Calculated properties

an N vacancy near the interface of Al2O3 on GaN(0001) (6.1 Å into the GaN from interface 2, the N face, (000-1), of GaN against Al2O3, at a site bonded to 4 Ga) was studied in DFT-HSE06 (remark: one site in one model; a metastable level; not converged with the cell's size; this method missed its lab check), where its vertical charge transition level above the GaN VBM (charge +3 → +2) equals 1.78 eV, its lattice relaxation energy following the vertical +3 → +2 transition equals 0.98 eV, its vertical charge transition level above the GaN VBM (charge +2 → +3) equals -0.12 eV, its lattice relaxation energy following the vertical +2 → +3 transition equals 0.92 eV and its ΔQ = (Σ mi ΔR_i²)^½ between charge states +3 and +2 equals 3.9 amu^½ Å.